DFT results

[PET-OMat-S (machine-learned potential)] Pb₄CdTe₅ in Immm, No. 71 (remark: without LO-TO splitting): maximum zone-center phonon frequency (no LO-TO splitting) = 111 cm-1